Calculated properties

With r2SCAN, we obtain for wurtz-stannite Cu2FeSiS4 an rms vibrational amplitude of Cu in the a direction at 298 K of 0.120 Å, an rms displacement of Cu along the b axis at 298 K of 0.119 Å, a root-mean-square displacement of copper along the c axis at 298 K of 0.111 Å, an rms vibrational amplitude of Fe in the a direction at 298 K of 0.099 Å, an rms displacement of Fe along the b axis at 298 K of 0.108 Å and a root-mean-square displacement of iron along the c axis at 298 K of 0.102 Å.